## Ge_Ru in a-Ru46W28N26, site-averaged
PBEsol on r2SCAN geometries results
remark: not checked against measurements; a learned potential made the glass; only 2 sites gave a value; sites were chosen for an easy hop of the host's atom
binding energy to a neighbouring Ru vacancy (positive if they attract): 0.34 eV

## Sb_Ru in a-Ru50Zr50, site-averaged
r²SCAN results
remark: not checked against measurements; a learned potential made the glass; some hops differ from the host atom's; sites were chosen for an easy hop of the host's atom
binding energy to a neighbouring Ru vacancy (positive if they attract): 0.16 eV